Relaxed structures from a DFT study of Mg on Hf's site next to Y on Hf's site in HfO2 (Pca21)

They can include metastable forms and reference structures, such as a clean host or a free molecule. Learned potentials proposed many of the starting structures, and made any amorphous part.

A periodic cell (Hf46MgO96Y, net moment 1 μB), relaxed in HSE06:
144
Lattice="-5.245 -10.0681 5.0615 -5.245 5.0341 -10.1229 5.245 -5.0341 -10.1229" pbc="T T T"
Hf -0.17 -1.16 -17.715
O -1.379 -4.806 -16.448
O -1.383 0.206 -16.43
O -0.698 -2.158 -15.889
Hf -2.452 -6.093 -15.173
Hf 0.19 -3.843 -15.184
Hf -2.438 -1.162 -15.173
O -3.871 -5.208 -13.901
O -1.241 -4.844 -13.921
O -3.832 -0.186 -13.918
O -1.203 0.196 -13.904
O -2.049 -7.23 -13.405
O 0.72 -2.854 -13.387
O -4.541 -2.848 -13.362
O -1.918 -2.165 -13.36
O -4.444 -7.804 -13.301
Hf 2.461 -3.903 -12.666
Hf -2.758 -8.979 -12.612
Hf -0.194 -6.209 -12.649
Hf -5.452 -6.087 -12.592
Hf -2.807 -3.826 -12.623
Hf -0.164 -1.168 -12.648
Hf -2.801 1.177 -12.639
O -4.019 -10.264 -11.362
O -1.4 -9.905 -11.366
O 1.177 -5.287 -11.411
O -4.024 -5.195 -11.351
O -1.42 -4.851 -11.389
O 3.796 -4.931 -11.44
O -4.038 -0.188 -11.386
O -1.426 0.188 -11.384
O -0.728 -7.221 -10.869
O 1.964 -3.01 -10.884
O -3.3 -7.919 -10.8
O -5.905 -7.164 -10.766
O -3.328 -2.852 -10.825
O -5.943 -2.164 -10.833
O -0.681 -2.169 -10.842
O -3.318 2.15 -10.812
Hf -2.437 -11.264 -10.076
Hf -5.048 -8.878 -10.086
Hf 0.178 -8.876 -10.132
Hf -2.459 -6.216 -10.101
Hf 2.795 -6.199 -10.125
Hf 0.191 -3.876 -10.142
Hf -5.077 -3.839 -10.083
Hf -2.449 -1.163 -10.117
Hf -5.077 1.17 -10.11
O -1.194 -9.879 -8.873
O 1.387 -5.235 -8.867
O -1.207 -4.844 -8.854
O -3.848 -0.207 -8.854
O -6.464 0.178 -8.853
O -1.245 0.199 -8.865
O -3.808 -10.258 -8.836
O -3.837 -5.216 -8.839
O 4.001 -4.874 -8.839
O -6.475 -4.844 -8.841
O 0.801 -2.803 -8.381
O -4.515 -7.894 -8.275
O 0.71 -7.895 -8.316
O -7.167 -7.201 -8.291
O -1.909 -7.214 -8.3
O 3.338 -7.206 -8.307
O -4.541 -2.862 -8.288
O -7.158 -2.189 -8.316
O -1.9 -2.185 -8.32
O -4.55 2.157 -8.291
O -1.847 -12.249 -8.228
Hf -0.055 -11.214 -7.676
Hf 2.468 -8.86 -7.59
Hf -5.415 -6.214 -7.584
Hf -0.171 -6.207 -7.589
Hf -8.071 -3.922 -7.648
Hf -2.788 -3.859 -7.579
Hf 2.484 -3.897 -7.604
Hf -5.435 -1.175 -7.586
Hf -0.173 -1.168 -7.605
Hf -2.8 1.174 -7.598
Hf -2.757 -8.92 -7.548
O -4.089 -10.191 -6.352
O -9.206 -5.265 -6.37
O 1.271 -10.203 -6.34
O -1.297 -9.984 -6.345
O -4.037 -5.226 -6.319
O 1.224 -5.222 -6.333
O -6.671 -4.789 -6.307
O -1.41 -4.848 -6.323
O -4.038 -0.199 -6.327
O -1.408 0.178 -6.348
O 0.171 -12.493 -5.905
O -8.876 -2.669 -5.881
O 1.922 -7.878 -5.768
O -5.955 -7.172 -5.78
O -0.712 -7.213 -5.784
O 1.931 -2.877 -5.781
O -3.372 -2.849 -5.784
O -6.086 -2.191 -5.772
O -0.711 -2.191 -5.805
O -3.308 2.154 -5.757
O -3.296 -7.916 -5.749
Hf -5.1 -8.873 -5.061
Hf 0.159 -8.889 -5.067
Hf -7.725 -6.193 -5.064
Hf -5.093 -3.862 -5.061
Hf 0.179 -3.856 -5.055
Hf -2.449 -1.178 -5.067
Mg 0.131 -14.279 -5.035
Y -2.547 -11.266 -4.98
Hf -2.458 -6.2 -5.048
O -9.084 -5.235 -3.759
O -3.843 -5.197 -3.801
O -6.466 -4.849 -3.784
O -1.211 -4.839 -3.8
O -3.858 -0.21 -3.811
O -1.204 0.176 -3.827
O -3.926 -10.183 -3.749
O -1.224 -9.803 -3.747
O -4.54 -7.852 -3.266
O -1.929 -2.184 -3.27
O -7.169 -7.205 -3.238
O -1.925 -7.169 -3.235
O -4.593 -2.864 -3.243
O 0.703 -2.866 -3.247
O -1.747 -12.306 -3.139
Hf -2.809 -8.861 -2.536
Hf -5.418 -6.211 -2.521
Hf -0.171 -6.195 -2.529
Hf -2.796 -3.855 -2.525
Hf -0.171 -1.166 -2.512
O -4.019 -10.276 -1.269
O -4.036 -5.223 -1.264
O -1.416 -4.847 -1.266
O -1.417 -9.856 -1.235
O -3.327 -7.89 -0.759
O -5.953 -7.213 -0.713
O -3.324 -2.872 -0.718
O -0.694 -2.184 -0.71
Hf -2.449 -11.271 0
Hf -5.07 -8.912 -0.032
Hf -2.446 -6.225 -0.003
O -3.844 -10.273 1.233
O -3.82 -5.208 1.255
O -4.472 -7.882 1.684

A periodic cell (Hf46MgO96Y, charge -1), relaxed in HSE06:
144
Lattice="-5.245 -10.0681 5.0615 -5.245 5.0341 -10.1229 5.245 -5.0341 -10.1229" pbc="T T T"
Hf -0.17 -1.152 -17.711
O -1.373 -4.805 -16.448
O -1.391 0.202 -16.426
O -3.628 -7.689 -15.992
O -0.696 -2.153 -15.88
Hf -2.425 -6.09 -15.157
Hf 0.199 -3.834 -15.187
Hf -2.443 -1.164 -15.167
Mg -5.064 -9.135 -14.991
O -3.837 -5.205 -13.909
O -1.221 -4.816 -13.923
O -3.832 -0.182 -13.91
O -1.202 0.2 -13.902
O -1.924 -7.201 -13.412
O -4.533 -2.845 -13.366
O 0.719 -2.848 -13.383
O -1.921 -2.157 -13.352
O -4.516 -7.916 -13.236
Hf -0.182 -6.212 -12.659
Hf 2.466 -3.892 -12.66
Hf -2.826 -8.885 -12.644
Hf -5.399 -6.244 -12.618
Hf -2.806 -3.836 -12.629
Hf -0.167 -1.164 -12.644
Hf -2.805 1.185 -12.634
O -1.407 -9.882 -11.385
O 1.184 -5.279 -11.4
O -4.018 -5.218 -11.369
O 3.783 -4.932 -11.442
O -1.412 -4.843 -11.391
O -4.041 -0.189 -11.38
O -1.435 0.189 -11.379
O -4.016 -10.273 -11.348
O -0.716 -7.204 -10.854
O 1.959 -3.001 -10.875
O -3.296 -7.912 -10.784
O -3.333 -2.861 -10.829
O -5.945 -2.173 -10.836
O -0.685 -2.166 -10.836
O -3.325 2.156 -10.809
O -5.908 -7.172 -10.74
Hf -2.436 -11.235 -10.101
Hf -5.049 -8.891 -10.094
Hf 0.171 -8.877 -10.147
Hf -2.453 -6.206 -10.104
Hf 2.794 -6.188 -10.124
Hf -5.086 -3.869 -10.113
Hf 0.187 -3.88 -10.141
Hf -2.455 -1.169 -10.118
Hf -5.081 1.172 -10.104
O -1.199 -9.871 -8.881
O 1.373 -5.241 -8.861
O -1.22 -4.843 -8.852
O -3.848 -0.207 -8.854
O -6.466 0.173 -8.854
O -1.246 0.193 -8.863
O -3.807 -10.257 -8.831
O -3.846 -5.221 -8.847
O 3.974 -4.878 -8.836
O -6.48 -4.841 -8.843
O 0.754 -2.826 -8.365
O -4.522 -7.898 -8.273
O 0.705 -7.897 -8.315
O -7.175 -7.193 -8.281
O -1.916 -7.208 -8.292
O 3.34 -7.211 -8.303
O -4.548 -2.868 -8.302
O -7.166 -2.185 -8.313
O -1.916 -2.18 -8.315
O -4.557 2.147 -8.276
O -1.847 -12.239 -8.223
Hf -0.06 -11.206 -7.679
Hf 2.464 -8.862 -7.59
Hf -5.421 -6.216 -7.588
Hf -0.175 -6.21 -7.585
Hf -8.076 -3.919 -7.642
Hf -2.799 -3.86 -7.583
Hf 2.47 -3.892 -7.597
Hf -5.432 -1.182 -7.591
Hf -0.175 -1.172 -7.605
Hf -2.801 1.174 -7.597
Hf -2.764 -8.915 -7.549
O -1.301 -9.976 -6.354
O -4.097 -10.183 -6.346
O 1.271 -10.199 -6.344
O -9.215 -5.231 -6.344
O -4.041 -5.225 -6.321
O 1.212 -5.223 -6.322
O -6.671 -4.788 -6.315
O -1.417 -4.849 -6.319
O -4.034 -0.201 -6.326
O -1.407 0.181 -6.345
O 0.174 -12.472 -5.899
O 1.926 -7.876 -5.769
O -5.953 -7.171 -5.781
O -0.709 -7.219 -5.779
O 1.925 -2.884 -5.757
O -3.368 -2.847 -5.789
O -6.071 -2.195 -5.791
O -0.712 -2.188 -5.803
O -3.298 2.159 -5.757
O -3.297 -7.915 -5.747
Hf 0.16 -8.905 -5.055
Hf -7.727 -6.182 -5.063
Hf -5.092 -3.861 -5.058
Hf -2.444 -1.177 -5.061
Y -2.546 -11.254 -4.98
Hf -5.102 -8.863 -5.046
Hf -2.455 -6.206 -5.045
Hf 0.177 -3.849 -5.043
O -3.84 -5.199 -3.803
O -6.473 -4.842 -3.8
O -1.21 -4.847 -3.794
O -3.848 -0.202 -3.809
O -1.198 0.184 -3.825
O -3.926 -10.181 -3.745
O -1.187 -9.845 -3.75
O -9.075 -5.284 -3.744
O -4.532 -7.849 -3.255
O -1.915 -2.183 -3.272
O -7.159 -7.22 -3.249
O -1.916 -7.188 -3.24
O -4.552 -2.863 -3.249
O 0.695 -2.861 -3.231
O -1.868 -12.262 -3.103
Hf -2.781 -8.889 -2.531
Hf -5.432 -6.196 -2.529
Hf -0.169 -6.202 -2.525
Hf -2.789 -3.851 -2.525
Hf -0.167 -1.142 -2.485
O -4.021 -10.28 -1.265
O -4.033 -5.227 -1.27
O -1.414 -4.853 -1.261
O -1.408 -9.872 -1.237
O -3.318 -7.901 -0.755
O -5.95 -7.202 -0.715
O -3.322 -2.873 -0.719
O -0.699 -2.186 -0.705
Hf -2.447 -11.262 -0.009
Hf -5.07 -8.905 -0.034
Hf -2.449 -6.23 -0.004
O -3.844 -10.269 1.241
O -3.825 -5.206 1.248
O -4.475 -7.875 1.684

A periodic cell (Hf46MgO96Y, charge -3), relaxed in HSE06:
144
Lattice="-5.245 -10.0681 5.0615 -5.245 5.0341 -10.1229 5.245 -5.0341 -10.1229" pbc="T T T"
Hf -0.156 -1.134 -17.76
O -1.417 -4.869 -16.45
O -1.315 0.134 -16.402
O -0.708 -2.209 -15.904
Hf -2.472 -6.239 -15.185
Hf 0.167 -3.861 -15.183
Hf -2.436 -1.17 -15.185
Mg -5.03 -8.826 -15.069
O -3.837 -5.22 -13.918
O -1.213 -4.837 -13.909
O -3.829 -0.194 -13.892
O -1.216 0.199 -13.899
O -1.912 -7.207 -13.374
O -4.537 -2.859 -13.36
O 0.688 -2.862 -13.38
O -1.926 -2.168 -13.366
O -4.522 -7.886 -13.236
Hf -2.818 -8.896 -12.655
Hf -5.413 -6.206 -12.66
Hf -2.795 -3.861 -12.65
Hf -0.176 -6.208 -12.65
Hf 2.453 -3.877 -12.647
Hf -0.173 -1.175 -12.65
Hf -2.804 1.188 -12.638
O 3.736 -4.96 -11.484
O -4 -10.277 -11.374
O -1.392 -9.874 -11.384
O -4.026 -5.223 -11.372
O 1.169 -5.201 -11.411
O -1.43 -4.856 -11.385
O -4.032 -0.2 -11.376
O -1.411 0.191 -11.386
O -0.731 -2.175 -10.862
O -3.307 -7.922 -10.779
O -5.961 -7.207 -10.827
O -0.705 -7.204 -10.826
O -3.333 -2.867 -10.833
O 1.899 -2.867 -10.844
O -5.941 -2.171 -10.828
O -3.304 2.137 -10.792
Hf -2.443 -11.242 -10.124
Hf -5.069 -8.908 -10.129
Hf 0.175 -8.902 -10.103
Hf -2.457 -6.214 -10.108
Hf 2.807 -6.181 -10.106
Hf -5.085 -3.87 -10.113
Hf 0.157 -3.864 -10.121
Hf -2.46 -1.171 -10.124
Hf -5.075 1.172 -10.112
O -3.84 -10.26 -8.859
O -1.218 -9.894 -8.851
O 1.311 -5.304 -8.907
O 4.076 -4.917 -8.935
O -1.253 -4.827 -8.851
O -3.842 -0.203 -8.851
O -6.453 0.178 -8.852
O -1.221 0.193 -8.871
O -3.847 -5.229 -8.846
O -6.458 -4.852 -8.847
O 0.639 -2.82 -8.378
O -1.932 -12.248 -8.324
O -4.552 -7.899 -8.293
O 0.683 -7.923 -8.271
O -7.173 -7.185 -8.268
O -1.918 -7.196 -8.293
O 3.326 -7.222 -8.296
O -4.548 -2.875 -8.3
O -7.158 -2.184 -8.306
O -1.953 -2.152 -8.307
O -4.544 2.157 -8.306
Hf -2.795 -8.895 -7.594
Hf 2.454 -8.895 -7.58
Hf -5.42 -6.207 -7.573
Hf -0.157 -6.189 -7.59
Hf -2.793 -3.857 -7.587
Y 2.51 -3.849 -7.607
Hf -5.421 -1.183 -7.583
Hf -0.169 -1.171 -7.614
Hf -2.8 1.182 -7.594
Hf -0.188 -11.294 -7.535
Hf -8.087 -3.864 -7.536
O -4.039 -10.244 -6.343
O 1.208 -10.246 -6.326
O -1.409 -9.846 -6.332
O -9.218 -5.29 -6.347
O 1.197 -5.26 -6.276
O -4.02 -5.223 -6.319
O -6.626 -4.82 -6.317
O -1.408 -4.841 -6.323
O -4.03 -0.191 -6.33
O -1.404 0.194 -6.344
O -0.734 -12.236 -5.81
O -3.326 -7.887 -5.781
O 1.93 -7.901 -5.763
O -5.948 -7.19 -5.767
O -0.707 -7.197 -5.759
O -3.326 -2.863 -5.779
O -8.561 -2.835 -5.811
O -5.927 -2.161 -5.76
O -0.707 -2.176 -5.806
O -3.316 2.158 -5.773
O 1.894 -2.845 -5.621
Hf -2.404 -11.266 -5.072
Hf -5.073 -8.888 -5.065
Hf 0.172 -8.883 -5.07
Hf -7.732 -6.174 -5.063
Hf -2.443 -6.203 -5.053
Hf -5.071 -3.86 -5.053
Hf -2.436 -1.173 -5.065
Hf 0.186 -3.847 -5.032
O -3.846 -10.228 -3.819
O -1.207 -9.795 -3.807
O -9.038 -5.248 -3.753
O -3.827 -5.21 -3.79
O -1.209 -4.854 -3.787
O -6.449 -4.847 -3.798
O -3.833 -0.202 -3.802
O -1.209 0.191 -3.83
O -1.896 -12.082 -3.269
O -4.534 -7.885 -3.256
O -1.914 -2.195 -3.29
O -7.155 -7.211 -3.232
O -1.925 -7.188 -3.231
O -4.543 -2.866 -3.236
O 0.676 -2.884 -3.173
Hf -2.784 -8.906 -2.55
Hf -5.419 -6.204 -2.531
Hf -0.17 -6.209 -2.522
Hf -2.786 -3.846 -2.512
Hf -0.171 -1.139 -2.481
O -4.021 -10.263 -1.287
O -1.401 -9.86 -1.258
O -4.033 -5.231 -1.26
O -1.415 -4.863 -1.258
O -3.321 -7.901 -0.734
O -5.946 -7.207 -0.726
O -3.334 -2.866 -0.714
O -0.713 -2.214 -0.722
Hf -2.448 -11.23 0.022
Hf -5.068 -8.902 -0.016
Hf -2.458 -6.223 0.016
O -3.853 -10.248 1.249
O -3.818 -5.214 1.263
O -4.536 -7.887 1.77

A periodic cell (Hf46MgO96Y, net moment 1 μB), relaxed in DD-r2SCAN (21.2% exact exchange):
144
Lattice="-5.2256 -10.0338 5.043 -5.2256 5.0169 -10.086 5.2256 -5.0169 -10.086" pbc="T T T"
Hf -0.166 -1.154 -17.654
O -1.365 -4.787 -16.392
O -1.368 0.211 -16.374
O -3.639 -7.686 -15.919
O -0.687 -2.144 -15.823
Hf -2.44 -6.075 -15.12
Hf 0.189 -3.833 -15.131
Hf -2.428 -1.158 -15.121
O -3.865 -5.207 -13.853
O -1.245 -4.821 -13.874
O -3.825 -0.195 -13.87
O -1.205 0.199 -13.857
O -4.458 -7.8 -13.253
O -2.037 -7.202 -13.35
O -4.528 -2.851 -13.303
O 0.711 -2.855 -13.329
O -1.916 -2.152 -13.303
Hf -2.74 -8.949 -12.57
Hf -0.195 -6.193 -12.609
Hf 2.453 -3.895 -12.622
Hf -2.794 -3.819 -12.581
Hf -0.162 -1.165 -12.605
Hf -2.788 1.168 -12.596
Hf -5.434 -6.062 -12.547
O 1.18 -5.28 -11.374
O 3.792 -4.911 -11.401
O -1.408 -4.833 -11.352
O -3.994 -10.235 -11.326
O -1.386 -9.867 -11.33
O -4.001 -5.184 -11.313
O -4.013 -0.195 -11.348
O -1.412 0.19 -11.346
O -3.285 -7.897 -10.762
O -0.72 -7.193 -10.821
O 1.962 -3.016 -10.834
O -3.308 -2.852 -10.777
O -5.914 -2.151 -10.782
O -0.672 -2.158 -10.793
O -3.298 2.133 -10.765
O -5.875 -7.133 -10.717
Hf -5.031 -8.852 -10.053
Hf 0.179 -8.849 -10.097
Hf -2.45 -6.195 -10.068
Hf 2.787 -6.176 -10.092
Hf 0.188 -3.871 -10.108
Hf -2.44 -1.16 -10.083
Hf -5.057 1.162 -10.077
Hf -2.429 -11.225 -10.044
Hf -5.058 -3.83 -10.048
O -3.801 -10.229 -8.81
O -1.197 -9.843 -8.845
O -3.829 -5.206 -8.81
O 1.376 -5.227 -8.838
O -6.459 -4.823 -8.812
O -1.211 -4.825 -8.825
O 3.986 -4.847 -8.811
O -3.841 -0.214 -8.826
O -6.446 0.182 -8.824
O -1.245 0.202 -8.836
O 0.703 -7.878 -8.276
O -7.146 -7.171 -8.252
O -1.907 -7.184 -8.262
O 3.321 -7.172 -8.266
O 0.787 -2.808 -8.34
O -7.142 -2.174 -8.272
O -1.9 -2.172 -8.28
O -4.537 2.143 -8.253
O -1.85 -12.2 -8.186
O -4.503 -7.875 -8.239
O -4.531 -2.862 -8.248
Hf -0.057 -11.177 -7.65
Hf 2.463 -8.834 -7.567
Hf -5.395 -6.193 -7.559
Hf -0.168 -6.185 -7.564
Hf -8.042 -3.911 -7.62
Hf -2.777 -3.85 -7.555
Hf 2.474 -3.886 -7.578
Hf -5.413 -1.17 -7.562
Hf -0.17 -1.166 -7.582
Hf -2.788 1.166 -7.574
Hf -2.746 -8.893 -7.525
O -4.065 -10.165 -6.335
O 1.276 -10.177 -6.323
O -1.282 -9.938 -6.328
O -9.167 -5.252 -6.349
O -4.014 -5.216 -6.299
O 1.228 -5.213 -6.313
O -6.641 -4.769 -6.286
O -1.397 -4.828 -6.303
O -4.015 -0.206 -6.308
O -1.395 0.181 -6.328
O 0.142 -12.435 -5.87
O -0.7 -7.181 -5.752
O -3.352 -2.848 -5.754
O -0.702 -2.178 -5.775
O -3.276 -7.898 -5.72
O 1.924 -7.863 -5.736
O -5.924 -7.143 -5.75
O 1.93 -2.878 -5.746
O -6.057 -2.183 -5.745
O -3.288 2.137 -5.727
Hf 0.162 -8.862 -5.053
Hf -2.439 -1.173 -5.052
Mg 0.135 -14.227 -5.023
Y -2.525 -11.235 -4.972
Hf -5.079 -8.849 -5.047
Hf -7.695 -6.174 -5.046
Hf -2.448 -6.181 -5.032
Hf -5.072 -3.853 -5.045
Hf 0.178 -3.847 -5.038
O -9.051 -5.219 -3.75
O -3.834 -5.189 -3.79
O -6.443 -4.833 -3.774
O -1.213 -4.82 -3.788
O -3.852 -0.218 -3.802
O -1.207 0.18 -3.817
O -3.913 -10.159 -3.743
O -1.222 -9.765 -3.738
O -1.925 -2.171 -3.25
O -4.529 -7.837 -3.244
O -7.146 -7.176 -3.216
O -1.923 -7.141 -3.213
O -4.575 -2.866 -3.222
O 0.695 -2.866 -3.225
O -1.759 -12.25 -3.105
Hf -2.798 -8.837 -2.531
Hf -5.394 -6.191 -2.515
Hf -0.168 -6.176 -2.522
Hf -2.782 -3.846 -2.519
Hf -0.169 -1.162 -2.506
O -3.995 -10.249 -1.268
O -4.011 -5.213 -1.263
O -1.401 -4.827 -1.264
O -1.403 -9.816 -1.233
O -3.309 -7.873 -0.746
O -5.923 -7.182 -0.699
O -3.302 -2.871 -0.705
O -0.684 -2.173 -0.698
Hf -2.441 -11.233 -0.003
Hf -5.052 -8.886 -0.035
Hf -2.438 -6.203 -0.007
O -3.837 -10.245 1.227
O -3.811 -5.195 1.245
O -4.464 -7.865 1.69

A periodic cell (Hf46MgO96Y, charge -1), relaxed in DD-r2SCAN (21.2% exact exchange):
144
Lattice="-5.2256 -10.0338 5.043 -5.2256 5.0169 -10.086 5.2256 -5.0169 -10.086" pbc="T T T"
Hf -0.167 -1.147 -17.65
O -1.36 -4.786 -16.39
O -1.377 0.205 -16.369
O -3.631 -7.671 -15.911
O -0.685 -2.14 -15.812
Hf -2.418 -6.072 -15.105
Hf 0.199 -3.825 -15.132
Hf -2.433 -1.16 -15.114
Mg -5.048 -9.109 -14.947
O -3.828 -5.197 -13.86
O -1.224 -4.797 -13.874
O -3.825 -0.19 -13.861
O -1.205 0.204 -13.853
O -1.923 -7.174 -13.354
O -4.52 -2.845 -13.305
O 0.711 -2.85 -13.322
O -1.919 -2.145 -13.293
O -4.509 -7.901 -13.174
Hf -2.814 -8.861 -12.601
Hf -5.375 -6.222 -12.571
Hf -0.18 -6.192 -12.615
Hf 2.459 -3.884 -12.614
Hf -2.792 -3.828 -12.584
Hf -0.164 -1.161 -12.6
Hf -2.792 1.176 -12.591
O 1.189 -5.272 -11.362
O 3.781 -4.91 -11.399
O -1.398 -4.825 -11.352
O -3.991 -10.248 -11.312
O -1.393 -9.845 -11.346
O -3.993 -5.208 -11.329
O -4.016 -0.196 -11.341
O -1.42 0.191 -11.34
O -0.706 -7.175 -10.804
O 1.958 -3.007 -10.822
O -3.312 -2.862 -10.778
O -5.915 -2.16 -10.784
O -0.674 -2.155 -10.786
O -3.304 2.138 -10.759
O -3.275 -7.896 -10.736
O -5.877 -7.14 -10.686
Hf -2.427 -11.197 -10.067
Hf -5.03 -8.865 -10.061
Hf 0.172 -8.851 -10.111
Hf -2.443 -6.186 -10.068
Hf 2.786 -6.167 -10.088
Hf -5.066 -3.86 -10.077
Hf 0.186 -3.874 -10.105
Hf -2.445 -1.166 -10.083
Hf -5.061 1.164 -10.07
O -1.201 -9.836 -8.851
O -3.801 -10.231 -8.804
O -3.838 -5.211 -8.817
O 1.362 -5.232 -8.831
O 3.955 -4.856 -8.807
O -6.464 -4.821 -8.813
O -1.223 -4.824 -8.821
O -3.84 -0.214 -8.824
O -6.448 0.176 -8.823
O -1.246 0.195 -8.833
O 0.697 -7.881 -8.273
O -1.914 -7.178 -8.251
O 3.322 -7.18 -8.262
O -4.537 -2.868 -8.261
O 0.745 -2.83 -8.322
O -7.148 -2.171 -8.269
O -1.914 -2.168 -8.274
O -1.849 -12.191 -8.179
O -4.51 -7.88 -8.233
O -7.155 -7.163 -8.24
O -4.545 2.131 -8.236
Hf -0.06 -11.169 -7.651
Hf 2.458 -8.836 -7.565
Hf -5.4 -6.195 -7.562
Hf -0.171 -6.189 -7.558
Hf -8.047 -3.908 -7.614
Hf -2.787 -3.851 -7.557
Hf 2.462 -3.883 -7.57
Hf -5.41 -1.178 -7.565
Hf -0.171 -1.169 -7.58
Hf -2.789 1.166 -7.571
Hf -2.753 -8.889 -7.525
O -4.072 -10.158 -6.327
O 1.276 -10.174 -6.325
O -1.285 -9.929 -6.334
O -9.175 -5.22 -6.324
O -4.018 -5.215 -6.3
O 1.218 -5.213 -6.301
O -6.641 -4.769 -6.294
O -1.403 -4.828 -6.298
O -4.012 -0.208 -6.305
O -1.393 0.183 -6.324
O 0.15 -12.417 -5.861
O -3.348 -2.846 -5.757
O -6.044 -2.186 -5.761
O -0.701 -2.176 -5.772
O -3.277 -7.897 -5.717
O 1.928 -7.86 -5.737
O -0.697 -7.186 -5.745
O -5.922 -7.142 -5.748
O 1.926 -2.885 -5.722
O -3.278 2.141 -5.724
Y -2.522 -11.224 -4.971
Hf 0.163 -8.877 -5.038
Hf -5.08 -8.84 -5.031
Hf -7.698 -6.164 -5.046
Hf -2.445 -6.186 -5.028
Hf -5.073 -3.853 -5.04
Hf 0.176 -3.841 -5.026
Hf -2.434 -1.173 -5.045
O -3.832 -5.191 -3.791
O -6.454 -4.824 -3.788
O -1.213 -4.827 -3.781
O -3.84 -0.21 -3.797
O -1.2 0.187 -3.813
O -3.913 -10.157 -3.738
O -1.184 -9.809 -3.739
O -9.048 -5.271 -3.738
O -4.52 -7.835 -3.231
O -7.137 -7.19 -3.225
O -1.913 -7.159 -3.217
O -4.54 -2.864 -3.226
O 0.687 -2.862 -3.208
O -1.913 -2.17 -3.25
O -1.87 -12.211 -3.07
Hf -2.768 -8.866 -2.525
Hf -5.408 -6.177 -2.522
Hf -0.166 -6.181 -2.517
Hf -2.776 -3.843 -2.517
Hf -0.165 -1.14 -2.479
O -3.997 -10.253 -1.264
O -4.009 -5.218 -1.268
O -1.399 -4.833 -1.258
O -1.393 -9.836 -1.235
O -3.297 -7.885 -0.74
O -5.92 -7.172 -0.7
O -3.301 -2.873 -0.705
O -0.689 -2.174 -0.692
Hf -2.437 -11.224 -0.011
Hf -5.05 -8.879 -0.037
Hf -2.44 -6.209 -0.006
O -3.836 -10.241 1.234
O -3.816 -5.195 1.239
O -4.467 -7.858 1.69
